Task: estimate the r2SCAN meta-GGA result for Os5Pt in Cmmm, no. 65.
Answer: bulk modulus 393 GPa

Task: estimate the r2SCAN meta-GGA result for RbLiSe in P4/nmm.
Answer: bulk modulus 24 GPa

Q: What does r2SCAN meta-GGA give for Sm2Pd2In in P4/mbm, no. 127?
A: The bulk modulus is 88 GPa.

Q: What does r2SCAN+U+rVV10 give for VOBr in Pmmn, no. 59?
A: The bulk modulus is 45 GPa.

Task: estimate the r2SCAN meta-GGA result for perovskite CaTcO3.
Answer: bulk modulus 190 GPa

Task: estimate the r2SCAN+rVV10 result for Bi3SbTe6 in R-3m, no. 166.
Answer: bulk modulus 30 GPa

Q: What does r2SCAN meta-GGA give for YHf2N3 in P-3m1?
A: The bulk modulus is 241 GPa.

Task: estimate the r2SCAN meta-GGA result for NiCuBi2 in P-3m1, no. 164.
Answer: bulk modulus 88 GPa